{"compound": "hydroxylated TiO2 (anatase) (001), terminal OH density 4.7/nm²", "system": "band of the bend of OH bonded to Ti (mixed with the torsion of OH bonded to Ti; the highest in wavenumber of 4 such; 2 modes per cell), supercell cross-section 1.3 nm²", "method": "r²SCAN+rVV10", "remark": "not checked against measurements; the real surface's full reconstruction is left out", "out-of-plane IR intensity per cell [km/mol]": 99}
{"compound": "hexagonal La2O3", "system": "substitutional vanadium on the La site, charge 0, spin 1, about C3v symmetry, nucleus: V with 4 O at 1.91 to 1.97 Å, part of the defect and with the most spin", "method": "PBEsol on HSE06 geometries", "atomic spin population (Voronoi partitioning) [electrons]": 1.758}
{"compound": "cubic diamond (C)", "system": "As–C complex (As_C–C_i), minimum-energy configuration at every charge state", "method": "HSE06", "algebraically smallest eigenvalue of Pij, the elastic dipole tensor, in the 0 charge state (positive if the crystal expands) [eV]": 36.7, "intermediate eigenvalue of the elastic dipole tensor in charge state 0 (positive for lattice expansion) [eV]": 48.9, "highest principal component of the elastic dipole tensor, P_max (charge state 0, positive for expansion of the host) [eV]": 96.2}
{"compound": "gas-phase reaction NiCl2 + SiH4 → NiHCl + SiH3Cl", "method": "CCSD(T)//PBE0-D3(BJ)", "remark": "not checked against measurements; the saddle lies below the separated products; the program warned about an electronic state; oxidative addition wasn't searched", "enthalpy of activation at 298 K (one step, relative to separated reactants) [kJ/mol]": 65.2}
{"compound": "substitutional Ga on an As site near the Al2O3/GaAs(001) interface with As-terminated GaAs", "system": "6.5 Å into the GaAs from interface 2, the lower As-terminated (001) face of GaAs against Al2O3, at a site bonded to 4 Ga", "method": "r²SCAN", "remark": "one site in one model; not converged with the cell's size; the same calculation in HSE06 missed its lab check", "0/-1 trap level above the GaAs valence band edge [eV]": 0.22}
{"compound": "amorphous multicomponent oxide with In, Ga and Zn cations in a mole ratio of 1:3:6", "system": "O atom (neighbours Ga at 1.86 Å (which has 4 O), Zn at 2.02 Å (4 O), Zn at 2.03 Å (4 O), Zn at 2.11 Å (4 O)), quenched structure 8, no defects, broadening of 1 eV, energy axis shifted so the ZnO peak matches experiment", "method": "r²SCAN with half a core hole", "remark": "such values missed their lab check; a learned potential made the glass", "leading-edge position of the O K-edge XAS at σ_abs = 0.25 Mb [eV]": 532.67, "O K-edge XAS centroid (528–548 eV) [eV]": 538.88, "location of the 1st of 4 maxima in the O K-edge absorption cross-section [eV]": 534.8, "absorption peak position E_peak at the O K edge (peak 2 of 4) [eV]": 536.8, "energy of the 3rd of 4 peaks in the O K-edge XAS spectrum [eV]": 541.9, "position of the 4th of 4 absorption peaks at the O K edge [eV]": 545.2}
{"compound": "wurtzite GaN", "space_group": "P63mc", "system": "Sc–F complex (Sc_Ga–F_i), charge 0, spin 1/2, about Cs symmetry, nucleus: Sc with 1 F at 1.94 Å and 4 N at 2.04 to 2.46 Å, part of the defect, 3.12 Å from the atom with the most spin", "method": "HSE06", "remark": "transition-metal guests' couplings missed their lab check; this charge is never the stable one", "isotropic ⁴⁵Sc hyperfine coupling constant A_iso [MHz]": -7.87, "anisotropic hyperfine constant b of ⁴⁵Sc (A∥ = a + 2b) [MHz]": 0.69}
{"compound": "amorphous indium gallium oxide with an atomic In:Ga ratio of 1:5", "system": "Ga atom (bonded to 5 O; to 4 O without the defect; 3.93 Å from the defect) at an O vacancy (charge +2; the missing O was bonded to 3 Ga; nearest metals Ga at 1.8 Å, Ga at 1.9 Å, Ga at 3.3 Å, Ga at 3.5 Å and Ga at 3.6 Å)", "method": "r²SCAN", "remark": "such values missed their lab check; a learned potential made the glass; includes a lasting rearrangement of the glass", "quadrupole interaction constant C_Q of the ⁷¹Ga nucleus [MHz]": 21.6, "ηQ": 0.52}
{"compound": "amorphous multicomponent oxide with In, Ga and Zn cations in a mole ratio of 3:1:2", "system": "In atom (bonded to 6 O; to 5 O without the defect; 3.61 Å from the defect) at an O vacancy (charge +2; the missing O was bonded to 1 In, 1 Ga and 1 Zn; nearest metals Zn at 1.8 Å, Ga at 2.0 Å, In at 2.6 Å, In at 3.3 Å and In at 3.4 Å)", "method": "r²SCAN", "remark": "not checked against measurements; a learned potential made the glass; the structure isn't a minimum in HSE06; without the cell's charged background, about 0.2 eV higher per unit of positive charge; with the core hole its sign may differ", "initial-state chemical shift of the In 1s binding energy from its mean in the defect-free film [eV]": 0.15, "defect-induced initial-state shift in the In 1s binding energy of the same atom [eV]": -0.08}
{"compound": "OSG (SiCOH) with one methyl group per three Si atoms (modeled as Si30C10O55H30)", "system": "reaction Si-O + HBr → Si-Br + H-O of one molecule with one Si-O bond, post-reaction structure for a 1.62 Å scissile bond chosen as representative, where the attacked silicon had 4 O ligands and the leaving oxygen bound 2 Si at 137° to the bond", "method": "r²SCAN+rVV10", "remark": "the glass is a bond-switching model; the attacked bond doesn't fully break", "Bader charge on the attacked Si atom [e]": 3.15, "partial charge (Bader) on the leaving O [e]": -1.54, "Bader charge of the bromine from the molecule [e]": -0.68, "QTAIM charge of the transferred H atom [e]": 0.67}
{"compound": "gas-phase ligand exchange Pt(CH3)2(1,5-cyclooctadiene) + TiCl4 → Pt(CH3)(1,5-cyclooctadiene)Cl + Ti(CH3)Cl3", "system": "cod: 1,5-cyclooctadiene", "method": "ωB97X-D3(BJ)", "Pt-Cl distance (new bond, first product) [Å]": 2.31, "Mayer bond order (MBO) of the newly formed Pt–Cl bond in the first product": 0.78, "charge on Pt in the first product from Hirshfeld population analysis [e]": 0.39, "new Ti–C bond length in the second product [Å]": 2.01, "Ti-C Mayer BO (bond formed, product 2)": 1.20, "Hirshfeld charge at the Ti center of the second product [e]": 0.45}
{"compound": "B1 MgO", "system": "substitutional Co on the Mg site (CoMg), net magnetization 3 μB (q = 0), 2 μB (q = -1)", "method": "r²SCAN", "mass-weighted displacement ΔQ between charge states 0 and -1 [amu^½ Å]": 1.11, "maximum atomic displacement between charge states 0 and -1 [Å]": 0.09}
{"compound": "amorphous indium gallium oxide with an atomic In:Ga ratio of 1:2", "system": "O atom (bonded to 3 Ga; to 4 Ga without the defect; 2.91 Å from the defect) at interstitial H (charge -1; as a hydroxyl; nearest metals Ga at 2.4 Å, In at 2.6 Å, Ga at 2.7 Å, Ga at 2.8 Å and Ga at 3.1 Å)", "method": "r²SCAN", "remark": "not checked against measurements; a learned potential made the glass; metals trap two of the electrons, and in HSE06 such forms are almost never as stable as charge +1; includes a lasting rearrangement of the glass; without the cell's charged background, about 0.2 eV higher per unit of positive charge; with the core hole its sign may differ", "initial-state chemical shift of the O 1s binding energy from its mean in the defect-free film [eV]": -0.24, "defect-induced initial-state shift in the O 1s binding energy of the same atom [eV]": -1.17}
{"compound": "Ru", "space_group": "P63/mmc", "system": "ordered alloy with Sc on 1 of 16 Ru sites, neutral Ru15Sc cell of symmetry P-6m2, in tension along [0001], other stresses relaxed", "method": "r²SCAN", "remark": "run without spin, though a magnetic state lies lower at the highest stress", "true tensile stress σ at ε = 15% [GPa]": 30.9, "true tensile stress σ at ε = 17.5% [GPa]": 30.3}
{"compound": "chd* → cyclo[CH2CHCHCHCHCH]* + H* on Rh(111) at a CH2CHCH2 precoverage of 3.0 nm⁻²", "system": "1.01 nm² cell, chd: 1,3-cyclohexadiene", "method": "rev-vdW-DF2", "remark": "this method missed its lab check on clean surfaces' barriers; the barrier may be too high, as the path starts above the reactants' lowest state; the layer rearranges into a higher form than its reference, and a lower one may exist; the clean surface's value is doubtful", "ETS(covered) − ETS(clean), both relative to the gas phase [eV]": 1.15}
{"compound": "gaseous S(OH)(OEt)", "system": "name: ethoxo(hydroxo)sulfur", "method": "binary-encounter-Bethe (BEB) theory on G0W0 levels//ωB97X-D3(BJ)", "remark": "not checked against measurements", "σ_ion (total, electron impact, 10 eV) [Å²]": 0.171, "σ_ion (total, electron impact, 12 eV) [Å²]": 0.568, "σ_ion (total, electron impact, 15 eV) [Å²]": 1.66, "σ_ion (total, electron impact, 20 eV) [Å²]": 4.31, "σ_ion (total, electron impact, 30 eV) [Å²]": 8.41, "σ_ion (total, electron impact, 50 eV) [Å²]": 12.0}
{"compound": "substitutionally Hf-doped MgZnO2 (Pmc21, 6.25% of Zn sites, 1.3×10²¹ cm⁻³)", "system": "ordered alloy, neutral dopants in a periodic supercell, undoped r2SCAN lattice parameters, without SOC", "method": "TASK on r²SCAN geometries", "remark": "not checked against measurements; the conduction band edge is ill-defined", "doping-induced shift of the lowest level of the split conduction band edge [eV]": -0.837, "spectral weight of the lowest CBM-derived level [%]": 48, "energy of the second-lowest split conduction-band-edge level in the doped crystal relative to the undoped edge [eV]": 0.719, "Bloch spectral weight of the next-to-lowest level of the split CB edge [%]": 47}
{"compound": "adsorbate-free Ir(111)", "system": "C atom (in C8H20N2Si; bonded to 2 H, N and C; one of 4 alike) of reacted SiH2(NEt2)2 (split into C8H20N2Si (on Ir) and 2 × H (on Ir)), surface concentration Γ = 0.63 nm⁻²", "method": "r²SCAN ΔSCF on r²SCAN+rVV10 geometries", "remark": "its lab check passed, but had no case like this; other products may be lower; a charge-transfer final state, so the main line may lie higher", "C 1s BE (vs. EF, one-point calibration to experiment) [eV]": 285.82}
{"compound": "NbAl3", "space_group": "I4/mmm", "system": "He interstitial migration, direction of minimum diffusion coefficient: [001]", "method": "r²SCAN + harmonic transition-state theory", "remark": "not checked against measurements; one hop wasn't confirmed by a DFT saddle, so a barrier may be higher; most of the impurity would be trapped at vacancies, so a measured diffusivity would be lower", "log₁₀[D(100 °C)/(m² s⁻¹)]": -23.3, "log₁₀[D(400 °C)/(m² s⁻¹)]": -15.3, "log₁₀[D(800 °C)/(m² s⁻¹)]": -11.6, "effective activation energy of diffusivity, −kB d(ln D)/d(1/T), at 400 °C [eV]": 1.33, "log10 D0 (D0 in m²/s, T = 400 °C)": -5.4}
{"compound": "amorphous gallium zinc oxide with an atomic Ga:Zn ratio of 5:1", "system": "O atom (neighbours Ga at 1.86 Å (which has 5 O), Ga at 1.87 Å (5 O), Ga at 2.06 Å (5 O), Zn at 2.43 Å (5 O)), quenched structure 5, no defects, broadening of 1 eV, energy axis shifted so the ZnO peak matches experiment", "method": "LAK with a full core hole on r²SCAN geometries", "remark": "not checked against measurements; a learned potential made the glass", "O K-edge absorption cross section at the 1st of 2 peaks [Mb]": 1.08, "peak absorption cross section at the oxygen K edge (2nd peak out of 2) [Mb]": 0.61}
{"compound": "reaction Co(iPr-dad)2* → Co(CH3CH(CH3)NCHCNCH(CH3)CH3)(iPr-dad)* + H* on Co/Si-terminated CoSi(100) precovered with 5.1 Cl per nm²", "system": "1.56 nm² cell, iPr-dad: 1,4-diisopropyl-1,4-diazabutadiene", "method": "r²SCAN+rVV10//rev-vdW-DF2", "remark": "the same calculation in rev-vdW-DF2 missed its lab check on clean surfaces' barriers; the energy of spin polarization is rev-vdW-DF2's; the barrier may be far too high, as the path may not begin at the reactant's lowest pose; the slab's lower magnetic state isn't used", "reaction barrier measured from the adsorbed reactant [eV]": 0.72}
{"compound": "a-SiO2 surface model carrying 1.4 free OH per square nanometre", "system": "recoil ejection of Si(OH) from the surface, Si(OH) launched outward along the surface normal with 20.29 eV, all its atoms at one velocity, 3 Si-O surface bonds, Si 1.05 Å below the highest atom, 1.45 nm² cell at 0 K, single run, the outgoing fragment being the kicked atoms with any ligands still hanging on, minus any that broke away", "method": "r²SCAN molecular dynamics", "remark": "a learned potential made the glass", "local magnetic moment of the ejected fragment (atomic spheres) at 5.77 fs [Bohr magnetons]": 0.00, "local magnetic moment of the ejected fragment (atomic spheres) at 11.57 fs [Bohr magnetons]": 0.00, "local magnetic moment of the ejected fragment (atomic spheres) at 18.46 fs [Bohr magnetons]": 0.00, "local magnetic moment of the ejected fragment (atomic spheres) at 27.92 fs [Bohr magnetons]": 0.00, "local magnetic moment of the ejected fragment (atomic spheres) at 39.55 fs [Bohr magnetons]": 0.00, "local magnetic moment of the ejected fragment (atomic spheres) at 57.46 fs [Bohr magnetons]": 0.00}
{"compound": "Si2N2O", "system": "lattice N atom given an initial recoil energy, sinoite structure, axes c < b < a, PKA bonded to 3 Si, 200-atom supercell, 0 K, recoil about 3° off the line of one of its bonds, towards that neighbour, 3° from the nearest bond direction, 167° from the c axis, impact parameter 0.1 Å to the Si atom 1.7 Å ahead, single trajectory at 74 eV PKA energy", "method": "RPBE on r²SCAN geometries", "remark": "not checked against measurements", "highest potential energy of any trajectory frame, referenced to the ideal crystal [eV]": 51.80}
{"compound": "Ge at the coincidence interface of Mo(110) with N-terminated TiN(111)", "system": "one solute atom per 0.98 nm², matched at 14:13 surface cells, rotated by 0.8°, TiN strained by 0.2% and -2.7%", "method": "r²SCAN", "remark": "not checked against measurements; an idealized interface, with no sites tried inside the TiN", "segregation energy at the most stable site, relative to a substitutional site in bulk Mo (negative = favorable segregation) [eV]": -0.33}